Computed values

InAlO₃ (indium aluminum oxide) (Cc), -1.5% uniaxial strain parallel to [010]
functional: PBE
volume: 15.4 Å3/atom